{"compound": "XeF2 adsorbed on bare Cu(111)", "system": "coverage 1.14 per nm², reacted: split into Xe (unbound) and 2 × F (on Cu), 2 Xe-F bonds opened", "method": "vdW-DF2", "shortest interfacial F-Cu bond, adsorbate F to substrate Cu [Å]": 2.12}